Computed values

reaction Ir(EtCp)* + O* → Ir(cyclo[C(CH2CH2)CHCHCHCH])* + OH* on Ir(100) / harmonic transition-state theory on rev-vdW-DF2 (remark: this method missed its lab check on barriers) / log10 of the forward rate coefficient in s⁻¹ per surface site at 200 °C, for unit coverages of the reactants: 1.5 / log10 of the forward rate coefficient in s⁻¹ per surface site at 300 °C, for unit coverages of the reactants: 3.3 / log10 of the forward rate coefficient in s⁻¹ per surface site at 400 °C, for unit coverages of the reactants: 4.5
gas-phase silylation MgCp2 + SiH4 → Mg(SiH3)Cp + CpH / ωB97M-V//ωB97X-D3(BJ) (remark: not checked against measurements) / enthalpy barrier at 298 K with respect to the free reactants on the singlet potential energy surface: 161.8 kJ/mol
lone Al ad-atom on Rh(100) / r²SCAN+rVV10 (remark: this method missed its lab check on metal adatoms; the program warned about an electronic state) / energy change on adsorbing an isolated atom on the surface (negative if bound): -5.533 eV
gaseous As(NEtMe)2(OH), name: bis(ethylmethylamino)(hydroxy)arsine / PBE0-D3(BJ)//ωB97X-D3(BJ) (remark: not checked against measurements) / vertical ionization energy: 7.70 eV / adiabatic ionization energy (AIE): 7.14 eV
diamond-cubic germanium [Fd-3m, no. 227], P_Ge–Sb_Ge pair, at the experimental lattice parameters, charge state 0, C_3v symmetry / RPBE / mean P–Ge distance over 3 neighbors of the defect P atom in a 64-site cell with one k-point: 2.357 Å
initially bare α-MoO3(010), after replacing 5.4 O per nm² by S, 1.29 nm² cell / r²SCAN+rVV10 (remark: from a provisional projection; the slab may be too thin) / arithmetic mean of the S-Mo ICOHP over added S atoms bonded to 1 Mo: -7.76 eV / mean S-Mo bond order (ICOBI) for added S bonded to 1 Mo: 1.98
Ru2Al3 [I4/mmm], Ir migration by the vacancy mechanism, on Al's site, paired with a vacancy of Al / RPBE on r²SCAN geometries (remark: not checked against measurements; an upper bound; activation energies built on it missed their lab check) / migration energy in the (001) plane: 1.29 eV / upper bound on the migration barrier for three-dimensional diffusion: 2.77 eV / energy of the highest solute–vacancy exchange transition state above the lowest-energy solute–vacancy pair: 0.63 eV
rutile tin dioxide [P42/mnm, no. 136], point defect Mo_Sn, net spin moment: 1 μB for charge +1, 2 μB for charge 0 / HISS (remark: this method missed its lab check) / charge-state transition level (+/0) referenced to the VBM: 2.96 eV / charge-state transition level (+/0) under the CBM: 1.09 eV
dissociation of adsorbed HCOOH into HCOO* and H* on Ru(0001) bearing 1.3 1,5-cyclooctadiene per nm², 1.59 nm² cell, cod: 1,5-cyclooctadiene / harmonic transition-state theory on RPBE//rev-vdW-DF2 (remark: any barrier to entering the layer is left out) / log10 of the reactive uptake coefficient at 300 °C, excluding site blocking by the layer: -4.4
amorphous In-Zn oxide (In:Zn = 1:3), O atom (bonded to 1 In and 3 Zn; 2.88 Å from the defect) at interstitial H (charge -1; as a hydroxyl; nearest metals Zn at 2.4 Å, Zn at 2.7 Å, Zn at 2.7 Å, In at 2.8 Å and In at 2.9 Å) / r²SCAN (remark: not checked against measurements; a learned potential made the glass; it may ionize in a larger cell; metals trap two of the electrons, and in HSE06 such forms are almost never as stable as charge +1; includes a lasting rearrangement of the glass; without the cell's charged background, about 0.2 eV higher per unit of positive charge; with the core hole its sign may differ) / initial-state O 1s core-level shift (CLS) from the mean O binding energy in the defect-free film: 0.20 eV / initial-state oxygen 1s core-electron binding energy minus that of the same atom without the defect: -0.22 eV
Si-O bond breaking by OH⁻(aq) in SiO2 modeled as a Si(OSiH3)F2-OSiH3 cluster, A-type (associative) path, +1 explicit H2O, 1 M etchant / r²SCAN-D4/SMD//B3LYP-D4 (remark: this method missed its lab check; with so few waters the barrier may be far off) / Gibbs free energy barrier at 25 °C (largest rise from the reactants or any preceding minimum): 59.4 kJ/mol / log₁₀(k_TST/s⁻¹) per bond (25 °C, [etchant] = 1 M): 2.4
rock-salt AlN co-doped with 12.5 at.% Li and 25 at.% Si (cation basis), σ = 0, single SQS configuration, Al30Si12Li6N48 / r²SCAN (remark: not checked against measurements) / a-axis length: 4.009 Å